Crystal  Space group  Method  Calculated band gap with spin-orbit coupling [eV]
Sr₂AgBi  No. 123  HSE06  0.00